{"compound": "α-quartz SiO2(0001) with 9.7 F per nm²", "system": "etch step (*O)2SiF2 + CF4(g) → (*O)SiF3 + *OCF3 (CF4 breaking the Si-O back bond), 1.44 nm² cell", "method": "transition-state theory on rev-vdW-DF2//r2SCAN+rVV10", "remark": "r2SCAN+rVV10 missed its lab check on barriers", "log10(r/s⁻¹) for barrier crossing per vacant site from the gas at 1 Torr and 25 °C": -60.7, "log10(r/s⁻¹) for barrier crossing per vacant site from the gas at 1 Torr and 250 °C": -34.2, "log10(r/s⁻¹) for barrier crossing per vacant site from the gas at 1 Torr and 600 °C": -19.9, "log10 of the rate constant in s⁻¹ for reaction from the adsorbed state at 25 °C": -52.6}
{"compound": "Si(100)-2×1 with the dangling bond of every dimer atom saturated by one F", "system": "etch step (*Si)2(*SiF)Si• + NF3(g) → (*Si)2(*SiF)SiF + NF2(g) (the dangling bond taking F from NF3), cell area 1.18 nm²", "method": "transition-state theory on r2SCAN+rVV10", "remark": "this method missed its lab check on barriers; semilocal DFT tends to lower or remove radicals' barriers", "log10(r/s⁻¹) for barrier crossing per vacant site from the gas at 1 Torr and 25 °C": 3.2, "log10(r/s⁻¹) for barrier crossing per vacant site from the gas at 1 Torr and 250 °C": 3.1, "log10(r/s⁻¹) for barrier crossing per vacant site from the gas at 1 Torr and 600 °C": 3.3, "log10 of the rate constant in s⁻¹ for reaction from the adsorbed state at 25 °C": 9.9, "log10 of the rate constant in s⁻¹ for reaction from the adsorbed state at 250 °C": 11.2, "log10 of the rate constant in s⁻¹ for reaction from the adsorbed state at 600 °C": 12.0}
{"compound": "otherwise H-covered 4H-SiC(000-1) with bilayer steps", "system": "reaction SiH4(g) → SiH3* + H* (dissociative adsorption) at two neighbouring atoms of a step's edge (bare Si and bare Si), 2.62 nm² cell", "method": "transition-state theory on ωB97M-V//r2SCAN+rVV10", "remark": "r2SCAN+rVV10 missed its lab check on barriers; a barrierless path may exist; a spin crossing wasn't calculated; a structure isn't fully relaxed; its electronic state is in doubt", "log10(rate/s⁻¹) per free site from the gas at 1 Torr, 1100 °C": 3.8, "log10(rate/s⁻¹) per free site from the gas at 1 Torr, 1350 °C": 3.8, "log10(rate/s⁻¹) per free site from the gas at 1 Torr, 1600 °C": 3.9}
{"compound": "Si(001)-(2×1):H surface, apart from the reacting sites", "system": "reaction SiH3Cl(g) → SiH3* + Cl* (dissociative adsorption) at neighbouring atoms of two dimers in one row (bare Ge and bare Ge), 2.36 nm² supercell", "method": "transition-state theory on rev-vdW-DF2//r2SCAN+rVV10", "remark": "r2SCAN+rVV10 missed its lab check on barriers", "log10(rate/s⁻¹) per free site from the gas at 1 Torr, 400 °C": 4.4, "log10(rate/s⁻¹) per free site from the gas at 1 Torr, 600 °C": 3.9, "log10(rate/s⁻¹) per free site from the gas at 1 Torr, 800 °C": 3.6, "log10(rate/s⁻¹) per free site from the gas at 1 Torr, 1000 °C": 3.4, "log10 of the rate constant in s⁻¹ from the adsorbed state at 400 °C": 11.0, "log10 of the rate constant in s⁻¹ from the adsorbed state at 600 °C": 11.1}
{"compound": "Ge(111):Br (1 Br per top Ge)", "system": "etch step (*Ge)3GeBr + HBr(g) → (*Ge)2GeBr2 + *GeH (HBr breaking the Ge-Ge back bond), cell area 1.25 nm²", "method": "transition-state theory on rev-vdW-DF2//r2SCAN+rVV10", "remark": "r2SCAN+rVV10 missed its lab check on barriers", "log10(r/s⁻¹) for barrier crossing per vacant site from the gas at 1 Torr and 25 °C": -46.3, "log10(r/s⁻¹) for barrier crossing per vacant site from the gas at 1 Torr and 250 °C": -25.4, "log10(r/s⁻¹) for barrier crossing per vacant site from the gas at 1 Torr and 600 °C": -14.1, "log10 of the rate constant in s⁻¹ for reaction from the adsorbed state at 25 °C": -40.3, "log10 of the rate constant in s⁻¹ for reaction from the adsorbed state at 250 °C": -18.3}
{"compound": "fluorinated monoclinic ZrO2(-111), with 18.0 F per nm²", "system": "ligand transfer F* + SiHCl(CH3)2 → Cl* + SiHF(CH3)2, which hands Cl to a top Zr atom (originally bonded to 5 F and 3 O), 1.33 nm² cell", "method": "transition-state theory on ωB97M-V//r2SCAN+rVV10", "remark": "r2SCAN+rVV10 missed its lab check on barriers; a lower path may exist; the starting site has a lower form; the surface is metastable, as it has a lower form", "log10(rate/s⁻¹) per free site, from the gas at 1 Torr and 150 °C": -11.4, "log10(rate/s⁻¹) per free site, from the gas at 1 Torr and 250 °C": -9.1, "log10(rate/s⁻¹) per free site, from the gas at 1 Torr and 350 °C": -7.6, "log10 of the rate constant (s⁻¹) from the adsorbed state at 150 °C": -6.5, "log10 of the rate constant (s⁻¹) from the adsorbed state at 250 °C": -2.9, "log10 of the rate constant (s⁻¹) from the adsorbed state at 350 °C": -0.5}
{"compound": "AlN(10-10) with each surface Al terminated by one F and each surface N by one H", "system": "etch step *AlF + *NH + HF(g) → *AlF-F + *NH-H (HF splitting its H-F bond over AlF and NH), cell area 0.93 nm²", "method": "transition-state theory on r2SCAN+rVV10", "remark": "not checked against measurements", "log10(r/s⁻¹) for barrier crossing per vacant site from the gas at 1 Torr and 25 °C": -16.3, "log10(r/s⁻¹) for barrier crossing per vacant site from the gas at 1 Torr and 250 °C": -8.4, "log10(r/s⁻¹) for barrier crossing per vacant site from the gas at 1 Torr and 600 °C": -4.1, "log10 of the rate constant in s⁻¹ for reaction from the adsorbed state at 25 °C": -15.5, "log10 of the rate constant in s⁻¹ for reaction from the adsorbed state at 250 °C": -3.9, "log10 of the rate constant in s⁻¹ for reaction from the adsorbed state at 600 °C": 2.3}
{"compound": "bare alpha-MoO3(010)", "system": "ligand transfer O* + NbF5 → O-NbF4* + F*, which hands F to a top Mo atom (originally bonded to 6 O), 1.29 nm² supercell", "method": "transition-state theory on ωB97M-V//r2SCAN+rVV10", "remark": "not checked against measurements; a higher saddle may lie on the way; a lower path may exist; the slab may be too thin", "log10(rate/s⁻¹) per free site, from the gas at 1 Torr and 150 °C": -7.1, "log10(rate/s⁻¹) per free site, from the gas at 1 Torr and 250 °C": -5.8, "log10(rate/s⁻¹) per free site, from the gas at 1 Torr and 350 °C": -4.8, "log10 of the rate constant (s⁻¹) from the adsorbed state at 150 °C": -2.3, "log10 of the rate constant (s⁻¹) from the adsorbed state at 250 °C": 0.4, "log10 of the rate constant (s⁻¹) from the adsorbed state at 350 °C": 2.2}
{"compound": "β-Si3N4(0001) with a NH2 coverage of 6.0 nm⁻² and a NH coverage of 6.0 nm⁻²", "system": "etch step (*N)2(*NH)Si(NH2) + COF2(g) → (*N)2(*NH)SiF + NH2(COF)(g) (COF2 replacing NH2), 1.50 nm² supercell", "method": "transition-state theory on RPBE//r2SCAN+rVV10", "remark": "r2SCAN+rVV10 missed its lab check on barriers; a barrierless path may exist", "log10(rate/s⁻¹) per free site, from the gas at 1 Torr and 25 °C": -14.8, "log10(rate/s⁻¹) per free site, from the gas at 1 Torr and 250 °C": -8.4, "log10(rate/s⁻¹) per free site, from the gas at 1 Torr and 600 °C": -4.8}
{"compound": "GaN (10-10) surface, otherwise clean", "system": "reaction Al(CH3)3(g) + NH2* → NH(Al(CH3)2)* + CH4(g) (exchange with a surface group; the two bonds swap partners) at a surface Ga atom, co-adsorbed H on an adjacent N, slab supercell with 1.32 nm² surface area per side", "method": "transition-state theory on ωB97M-V//r2SCAN+rVV10", "remark": "not checked against measurements", "log10(rate/s⁻¹) per free site from the gas at 1 Torr, 700 °C": 1.5, "log10(rate/s⁻¹) per free site from the gas at 1 Torr, 900 °C": 1.2, "log10(rate/s⁻¹) per free site from the gas at 1 Torr, 1100 °C": 1.1, "log10 of the rate constant in s⁻¹ from the adsorbed state at 700 °C": 4.6, "log10 of the rate constant in s⁻¹ from the adsorbed state at 900 °C": 6.2, "log10 of the rate constant in s⁻¹ from the adsorbed state at 1100 °C": 7.4}